DFT results

monoclinic MnTa2O6 (C2/m, #12) by PBEsol+SOC => largest single-site spin moment (m_max) 4.474 Bohr magnetons, magnitude of the largest atomic orbital magnetic moment 0.005 Bohr magnetons
monoclinic ordered SrPdAuSi0.5Ge1.5 (C2, #5) by DFT-LDA => atomic volume 19 Å^3/atom